Calculated properties

* Cu2AlBSe4 (I-4): DFT-HSE06 volume 19.4 Å³/atom
* YAlGe (P-6m2): r2SCAN+D3(BJ)-ATM density of states within about 0.2 eV of the Fermi level 0.163 states/eV per atom, mean Fermi velocity 4.253 10⁵ m/s, Drude plasma energy (mean over directions) 2.255 eV, Drude plasma energy (along c) 2.247 eV, resistivity times mean free path, ρλ (mean over directions) 51.76 10⁻¹⁶ Ω m², resistivity times mean free path, ρλ (in the basal plane) 52.78 10⁻¹⁶ Ω m²